Simulation summary

[HSEsol] A15 niobium-germanium, Sc_{Ge}, with 12.5% scandium: density of states within about 0.4 eV of the Fermi level = 0.750 states/eV per atom
[DFT-r2SCAN] monoclinic BaYBSe₄ (No. 11): calculated widest gap near the Fermi level = 1.742 eV, calculated gap between filled and empty levels = 1.742 eV
[HISS] TeSe2 (C2), sheet, 2 layers: electron affinity = 3.52 eV
[DFT-PBEsol] hexagonal Ta₂NiAl₃ (No. 194), (101̄0) facet, 8.8 Å thick film: work function = 4.22 eV